r2SCAN run on ScLa3 (No. 44), Hf replacing Sc (Hf_Sc), x_Hf = 11.1% (remark: doubtful: the cells may differ in a second way, such as a distortion that only some of them made, so their differences needn't come from the stated change) finished: lattice constant a = 3.779 Å, cell length b = 11.69 Å, cell length c = 6.181 Å, mean distance between the dopant and its 12 nearest neighbours = 3.529 Å
PBEsol run on AlTaO4 (Pbcn), (010) surface, 16.9 Å film finished: specific surface energy = 1.38 J/m^2
LDA run on ReMoS4, two-dimensional crystal finished: workfunction = 4.72 eV
PBEsol run on TaTiSi4(110) surface (No. 12), thickness t = 3.4 Å finished: workfunction = 3.91 eV